Ti3W3Al2 [R32], (10-10) surface, 6.1 Å film by r2SCAN+SOC => density of states within about 0.2 eV of the Fermi level 0.828 states/eV per atom
triclinic Y₂Pd₃Pt₃Si [No. 1] by PBEsol (remark: doubtful: the cell and its end members may not have kept one structure) => energy of mixing from Y2Pt6Si and Y2Pd6Si in the R-3m structure -13.91 meV/atom
tetragonal WAs [No. 109] by PBEsol => density of states within about 0.2 eV of the Fermi level 0.631 states/eV per atom, mean Fermi velocity 4.094 10⁵ m/s
cubic MgTi₃C [No. 221], substitutional lead impurity at the magnesium site, 1/7 substitution by PET-OMat-S (machine-learned potential) => substitution energy -0.97 eV